Within MS-PBEl, BaZn2GaGe (I-4m2) is found to have an atomic volume of 22.1 Å³/atom.
Zr7Cr (Cmmm) was studied in GGA-PBEsol, where its atomic volume equals 20.7 Å³/atom.
Within GGA-PBEsol, CsLiGeF6 (P312, No. 149) (-1.5% biaxial strain in the (0001) plane) is found to have an atomic volume of 16.5 Å³/atom.
Within r2SCAN+D4, Sr6Ca2N4Se (R3m, No. 160) is found to have an atomic volume of 26.5 Å³/atom.
CaGaIn5 (P4/mmm) was studied in r²SCAN, where its atomic volume equals 25.7 Å³/atom.
Within GGA-PBEsol, Y2S2Se (Immm, No. 71) is found to have an atomic volume of 26.7 Å³/atom.
Within GGA-PBEsol, Ba4SbAs3O14 (C2/m, No. 12) is found to have an atomic volume of 13.4 Å³/atom.
Pb3Se4 (C2/m, No. 12) was studied in GGA-PBEsol, where its atomic volume equals 29.4 Å³/atom.